Computed values

Task: estimate the r2SCAN+rVV10//rev-vdW-DF2 result for the surface reaction HCOOH* → CHOH* + O* on the (211) face of iridium at an initial methylcyclopentadienyl (MeCp) coverage of 1.6 nm⁻² (1.82 nm² cell) (remark: not checked against measurements).
Answer: surface reaction energy ΔE, each adsorbate in its own cell -0.72 eV